Computed values

Within GGA-PBEsol, Be-doped polar orthorhombic ZrO$_{2}$ (Pca2₁) with Be on 3.12% of cation sites and charge-compensating vacancies on 1.56% of O sites (film orientation (111), biaxial strain -2%, one Zr$_{31}$BeO$_{63}$ SQS, switching path: uniform, via tetragonal) (remark: not checked against measurements) is found to have an energy barrier for polarization reversal of 20.4 meV per formula unit, an energy of the polarization-reversed state with respect to the starting state, for a fixed dopant arrangement of -4.6 meV per formula unit and a spontaneous polarisation along c, taken as half the switched charge of 53.3 μC/cm2.

Within r²SCAN, CdTe (space group No. 216) ((110)[001] shear loading, all other σ$_{ij}$ = 0) (remark: past the peak, where the crystal may have given way) is found to have a normal strain ε$_{n}$ across the shear plane at γ = 25.8% of -2.3 %.

The reaction SbH3(g) → SbH2* + H* (dissociative adsorption; SbH2 goes to the Ge adatom and H to the Ge rest atom) at an adatom and the nearest rest atom (bare Ge and bare Ge) on clean Ge(111)-2×2 with adatoms (1.66 nm² cell) was studied in HSE06-D3(BJ)//r2SCAN+rVV10 (remark: not checked against measurements), where its E$_{ads}$ before reaction (negative = bound) equals -0.50 eV and its overall reaction energy, from the separated reactants to the product equals -1.48 eV.

the CC(O)CC(CF$_{3}$)O* → CCCC(CF$_{3}$)O* + O* step on a θ-CuAl$_{2}$(101) slab with mixed Al/Cu termination was studied in RPBE//rev-vdW-DF2 (remark: not checked against measurements; the surface itself rearranges), where its energy change of the surface reaction, each species adsorbed on its own equals -0.75 eV.